the reaction CH2CH* → CH2C* + H* on Al-terminated θ-CuAl2(001) / harmonic transition-state theory on rev-vdW-DF2 (remark: this method missed its lab check on barriers) / log10 of the rate constant of the forward reaction in s⁻¹ at 200 °C 1.8 / log10 of the rate constant of the forward reaction in s⁻¹ at 300 °C 3.8 / log10 of the rate constant of the forward reaction in s⁻¹ at 400 °C 5.3 / log10 of the backward rate constant in site⁻¹ s⁻¹ at 300 °C and unit coverages 9.9
dissociation of SiCl<sub>3</sub>OC(CH<sub>3</sub>)(CHC(CH<sub>3</sub>)(O))* into SiCl<sub>2</sub>OC(CH<sub>3</sub>)(CHC(CH<sub>3</sub>)(O))* and Cl* on Si-terminated IrSi(011) (lattice parameters b < a < c) / harmonic transition-state theory on optB88-vdW//rev-vdW-DF2 (remark: the same calculation in rev-vdW-DF2 missed its lab check on barriers; a lower, chelated state may have been missed) / log10 of the rate constant of the forward reaction in s⁻¹ at 200 °C 3.9 / log10 of the rate constant of the forward reaction in s⁻¹ at 300 °C 5.3 / log10 of the rate constant of the forward reaction in s⁻¹ at 400 °C 6.4
the reaction CHCNCH* → CHCNC* + H* on Al/Ir-terminated IrAl(110) / harmonic transition-state theory on optB88-vdW//rev-vdW-DF2 (remark: the same calculation in rev-vdW-DF2 missed its lab check on barriers) / log10 of the rate constant of the forward reaction in s⁻¹ at 200 °C 0.7 / log10 of the rate constant of the forward reaction in s⁻¹ at 300 °C 2.9 / log10 of the rate constant of the forward reaction in s⁻¹ at 400 °C 4.4 / log10 of the backward rate constant in site⁻¹ s⁻¹ at 300 °C and unit coverages 2.4
SiH<sub>2</sub>OCH(CH<sub>2</sub>N(CH<sub>3</sub>)<sub>2</sub>)(CH<sub>3</sub>)* → dmap* + SiH<sub>2</sub>* on Si-terminated NiSi<sub>2</sub>(111), dmap: 1-dimethylamino-2-propoxide / harmonic transition-state theory on RPBE//rev-vdW-DF2 / log10 of the rate constant of the forward reaction in s⁻¹ at 200 °C 10.1 / log10 of the rate constant of the forward reaction in s⁻¹ at 300 °C 10.8 / log10 of the rate constant of the forward reaction in s⁻¹ at 400 °C 11.2 / log10 of the backward rate constant in site⁻¹ s⁻¹ at 300 °C and unit coverages 9.6
splitting of Ir(CO)<sub>3</sub>* into co-products Ir(CO)<sub>2</sub>* and CO* on the (211) face of iridium / harmonic transition-state theory on r²SCAN+rVV10//rev-vdW-DF2 (remark: the same calculation in rev-vdW-DF2 missed its lab check on barriers) / log10 of the rate constant of the forward reaction in s⁻¹ at 200 °C 12.1 / log10 of the rate constant of the forward reaction in s⁻¹ at 300 °C 12.3 / log10 of the rate constant of the forward reaction in s⁻¹ at 400 °C 12.4 / log10 of the backward rate constant in site⁻¹ s⁻¹ at 300 °C and unit coverages 5.3
the reaction CHCHCHCCH* → CHCHCH* + CHC* on Al-terminated RuAl(100) / harmonic transition-state theory on optB88-vdW//rev-vdW-DF2 (remark: the same calculation in rev-vdW-DF2 missed its lab check on barriers) / log10 of the rate constant of the forward reaction in s⁻¹ at 200 °C -0.9 / log10 of the rate constant of the forward reaction in s⁻¹ at 300 °C 1.7 / log10 of the rate constant of the forward reaction in s⁻¹ at 400 °C 3.5 / log10 of the backward rate constant in site⁻¹ s⁻¹ at 300 °C and unit coverages 4.8
c-[CCCH<sub>2</sub>CHCHCCH<sub>2</sub>CH]* + O* → c-[CCCH<sub>2</sub>CHCHCCHCH]* + OH* on Rh(111) / harmonic transition-state theory on RPBE//rev-vdW-DF2 / common logarithm of the rate constant of the forward reaction in s⁻¹ per site, at 200 °C and unit coverages 1.3 / common logarithm of the rate constant of the forward reaction in s⁻¹ per site, at 300 °C and unit coverages 3.4 / common logarithm of the rate constant of the forward reaction in s⁻¹ per site, at 400 °C and unit coverages 4.9 / log10 of the backward rate constant in site⁻¹ s⁻¹ at 300 °C and unit coverages 3.3
the reaction CH3NC* → CH2NC* + H* on W(110) / harmonic transition-state theory on r²SCAN+rVV10//rev-vdW-DF2 (remark: the same calculation in rev-vdW-DF2 missed its lab check on barriers) / log10 of the rate constant of the forward reaction in s⁻¹ at 200 °C 3.5 / log10 of the rate constant of the forward reaction in s⁻¹ at 300 °C 5.0 / log10 of the rate constant of the forward reaction in s⁻¹ at 400 °C 6.1 / log10 of the backward rate constant in site⁻¹ s⁻¹ at 300 °C and unit coverages 4.2
the reaction Zn(C2H5)2Cl* + RuCl3* → Ru(C2H5)Cl3* + Zn(C2H5)Cl* on Ru(0001) / harmonic transition-state theory on rev-vdW-DF2 (remark: this method missed its lab check on barriers; only an estimate, as no saddle converged; a reactant or product has no intact minimum) / common logarithm of the rate constant of the forward reaction in s⁻¹ per site, at 200 °C and unit coverages 11.0 / common logarithm of the rate constant of the forward reaction in s⁻¹ per site, at 300 °C and unit coverages 11.3 / common logarithm of the rate constant of the forward reaction in s⁻¹ per site, at 400 °C and unit coverages 11.4
the reaction AlH(CH3)2I* + TiI3* → Ti(CH3)I3* + AlH(CH3)I* on Al-terminated Al3Ti(110) / harmonic transition-state theory on r²SCAN+rVV10//rev-vdW-DF2 (remark: the same calculation in rev-vdW-DF2 missed its lab check on barriers; a bond is so stretched that an adsorbate may be little more than its pieces; may include the slab's own magnetism) / common logarithm of the rate constant of the forward reaction in s⁻¹ per site, at 200 °C and unit coverages 6.1 / common logarithm of the rate constant of the forward reaction in s⁻¹ per site, at 300 °C and unit coverages 7.1 / common logarithm of the rate constant of the forward reaction in s⁻¹ per site, at 400 °C and unit coverages 7.7
SiH<sub>3</sub>(a) → SiH<sub>2</sub>(a) + H(a) on the Si-terminated (112) face of the tetragonal polymorph of WSi<sub>2</sub> / harmonic transition-state theory on optB88-vdW//rev-vdW-DF2 (remark: the same calculation in rev-vdW-DF2 missed its lab check on barriers; no saddle, as the path falls straight to the products) / log10 of the rate constant of the forward reaction in s⁻¹ at 200 °C 7.7 / log10 of the rate constant of the forward reaction in s⁻¹ at 300 °C 8.3 / log10 of the rate constant of the forward reaction in s⁻¹ at 400 °C 8.7 / log10 of the backward rate constant in site⁻¹ s⁻¹ at 300 °C and unit coverages 6.2
reaction CH<sub>2</sub>CH(CH)O* + O* → CH<sub>2</sub>CH(C)O* + OH* on the Mo(321) surface / harmonic transition-state theory on r²SCAN+rVV10//rev-vdW-DF2 (remark: the same calculation in rev-vdW-DF2 missed its lab check on barriers) / common logarithm of the rate constant of the forward reaction in s⁻¹ per site, at 200 °C and unit coverages -1.0 / common logarithm of the rate constant of the forward reaction in s⁻¹ per site, at 300 °C and unit coverages 1.6 / common logarithm of the rate constant of the forward reaction in s⁻¹ per site, at 400 °C and unit coverages 3.4 / log10 of the backward rate constant in site⁻¹ s⁻¹ at 300 °C and unit coverages 1.2
reaction CH<sub>3</sub>C(CH<sub>2</sub>)N* + O* → CH<sub>3</sub>C(CH)N* + OH* on the Ni(111) surface / harmonic transition-state theory on RPBE//rev-vdW-DF2 / common logarithm of the rate constant of the forward reaction in s⁻¹ per site, at 200 °C and unit coverages 0.6 / common logarithm of the rate constant of the forward reaction in s⁻¹ per site, at 300 °C and unit coverages 2.8 / common logarithm of the rate constant of the forward reaction in s⁻¹ per site, at 400 °C and unit coverages 4.4 / log10 of the backward rate constant in site⁻¹ s⁻¹ at 300 °C and unit coverages 4.5
dissociation of adsorbed CHCHCHCHC into adsorbed CHCCHCHC and an adsorbed H atom on Al-terminated γ-TiAl(110) / harmonic transition-state theory on r²SCAN+rVV10//rev-vdW-DF2 (remark: the same calculation in rev-vdW-DF2 missed its lab check on barriers; the surface itself rearranges; the slab's lower magnetic state isn't used) / log10 of the rate constant of the forward reaction in s⁻¹ at 200 °C -2.2 / log10 of the rate constant of the forward reaction in s⁻¹ at 300 °C 0.4 / log10 of the rate constant of the forward reaction in s⁻¹ at 400 °C 2.3 / log10 of the backward rate constant in site⁻¹ s⁻¹ at 300 °C and unit coverages -2.3
the reaction CH2NH* → CHNH* + H* on N/Ti-terminated TiN(100) / harmonic transition-state theory on optB88-vdW//rev-vdW-DF2 (remark: the same calculation in rev-vdW-DF2 missed its lab check on barriers) / log10 of the rate constant of the forward reaction in s⁻¹ at 200 °C -0.4 / log10 of the rate constant of the forward reaction in s⁻¹ at 300 °C 1.7 / log10 of the rate constant of the forward reaction in s⁻¹ at 400 °C 3.1 / log10 of the backward rate constant in site⁻¹ s⁻¹ at 300 °C and unit coverages 6.7 / common logarithm of the reaction probability per molecule striking the surface from the gas at 300 °C -5.6
the reaction Ti(N(CH3)2)* → Ti(CH3NCH2)* + H* on Si-terminated TiSi(210) (axes b < c < a) / harmonic transition-state theory on r²SCAN+rVV10//rev-vdW-DF2 (remark: the same calculation in rev-vdW-DF2 missed its lab check on barriers; the barrier may be too low, as DFT didn't follow the whole path) / log10 of the rate constant of the forward reaction in s⁻¹ at 200 °C 4.3 / log10 of the rate constant of the forward reaction in s⁻¹ at 300 °C 5.6 / log10 of the rate constant of the forward reaction in s⁻¹ at 400 °C 6.6 / log10 of the backward rate constant in site⁻¹ s⁻¹ at 300 °C and unit coverages 8.4
the reaction SiCl2F2* → SiClF2* + Cl* on Ni/Si-terminated NiSi(111) / harmonic transition-state theory on RPBE//rev-vdW-DF2 (remark: the reactant is unbound in this method, so this means little) / log10 of the rate constant of the forward reaction in s⁻¹ at 200 °C 4.5 / log10 of the rate constant of the forward reaction in s⁻¹ at 300 °C 5.8 / log10 of the rate constant of the forward reaction in s⁻¹ at 400 °C 6.8
reaction ScCl* → Sc* + Cl* on Al/Sc-terminated Al3Sc(111) precovered with 12.1 N per nm², A = 1.16 nm² / harmonic transition-state theory on r²SCAN+rVV10//rev-vdW-DF2 (remark: the same calculation in rev-vdW-DF2 missed its lab check on clean surfaces' barriers; the surface itself rearranges; the layer has a lower arrangement that the search missed; the barrier may be too high, as the path starts above the reactants' lowest state; the layer rearranges into a higher form than its reference, and a lower one may exist; may include a further rebuilding of the surface) / log10 of the rate constant of the forward reaction in s⁻¹ at 200 °C -2.0 / log10 of the rate constant of the forward reaction in s⁻¹ at 300 °C 0.6 / log10 of the rate constant of the forward reaction in s⁻¹ at 400 °C 2.4
reaction CHC* → CH* + C* on Co/Si-terminated CoSi(100) precovered with 12.8 Si per nm², A = 1.17 nm² / harmonic transition-state theory on RPBE//rev-vdW-DF2 (remark: the barrier may be too high, as the path starts above the reactants' lowest state) / log10 of the rate constant of the forward reaction in s⁻¹ at 200 °C 1.2 / log10 of the rate constant of the forward reaction in s⁻¹ at 300 °C 3.4 / log10 of the rate constant of the forward reaction in s⁻¹ at 400 °C 4.9
reaction H2* → 2 H* on Ru/Si-terminated CsCl-type RuSi(110) / harmonic transition-state theory on RPBE//rev-vdW-DF2 / log10 of the rate constant of the forward reaction in s⁻¹ at 200 °C 12.6 / log10 of the rate constant of the forward reaction in s⁻¹ at 300 °C 12.7 / log10 of the rate constant of the forward reaction in s⁻¹ at 400 °C 12.8 / log10 of the backward rate constant in site⁻¹ s⁻¹ at 300 °C and unit coverages 11.6 / common logarithm of the reaction probability per molecule striking the surface from the gas at 300 °C -1.3
reaction RhCp(CO)2* → RhCp(CO)* + CO* on Al/Rh-terminated RhAl(110) / harmonic transition-state theory on r²SCAN+rVV10//rev-vdW-DF2 (remark: the same calculation in rev-vdW-DF2 missed its lab check on barriers) / log10 of the rate constant of the forward reaction in s⁻¹ at 200 °C 10.5 / log10 of the rate constant of the forward reaction in s⁻¹ at 300 °C 10.9 / log10 of the rate constant of the forward reaction in s⁻¹ at 400 °C 11.2 / log10 of the backward rate constant in site⁻¹ s⁻¹ at 300 °C and unit coverages 3.6 / common logarithm of the reaction probability per molecule striking the surface from the gas at 300 °C 0.0
the reaction AlH3* → AlH2* + H* on Al/Co-terminated CoAl(110) / harmonic transition-state theory on RPBE//rev-vdW-DF2 / log10 of the rate constant of the forward reaction in s⁻¹ at 200 °C 13.0 / log10 of the rate constant of the forward reaction in s⁻¹ at 300 °C 13.1 / log10 of the rate constant of the forward reaction in s⁻¹ at 400 °C 13.1 / log10 of the backward rate constant in site⁻¹ s⁻¹ at 300 °C and unit coverages 11.9 / common logarithm of the reaction probability per molecule striking the surface from the gas at 300 °C 0.0
Co(c-C(CHCH<sub>3</sub>)CHCHCHCH)* → Co* + c-C(CHCH<sub>3</sub>)CHCHCHCH* on Co(0001) / harmonic transition-state theory on optB88-vdW//rev-vdW-DF2 (remark: the same calculation in rev-vdW-DF2 missed its lab check on barriers) / log10 of the rate constant of the forward reaction in s⁻¹ at 200 °C 10.4 / log10 of the rate constant of the forward reaction in s⁻¹ at 300 °C 10.8 / log10 of the rate constant of the forward reaction in s⁻¹ at 400 °C 11.0 / log10 of the backward rate constant in site⁻¹ s⁻¹ at 300 °C and unit coverages 9.7
reaction SiBr* + H* → HBr* + Si* on Si-terminated C49-TiSi2(021) (axes a < c < b) / harmonic transition-state theory on RPBE//rev-vdW-DF2 / common logarithm of the rate constant of the forward reaction in s⁻¹ per site, at 200 °C and unit coverages -2.8 / common logarithm of the rate constant of the forward reaction in s⁻¹ per site, at 300 °C and unit coverages 0.0 / common logarithm of the rate constant of the forward reaction in s⁻¹ per site, at 400 °C and unit coverages 2.0 / log10 of the backward rate constant in site⁻¹ s⁻¹ at 300 °C and unit coverages 11.4
SiClF_ads → SiF_ads + Cl_ads on silicon-terminated CoSi<sub>2</sub>(111) / harmonic transition-state theory on RPBE//rev-vdW-DF2 / log10 of the rate constant of the forward reaction in s⁻¹ at 200 °C 3.3 / log10 of the rate constant of the forward reaction in s⁻¹ at 300 °C 4.9 / log10 of the rate constant of the forward reaction in s⁻¹ at 400 °C 6.1 / log10 of the backward rate constant in site⁻¹ s⁻¹ at 300 °C and unit coverages 5.7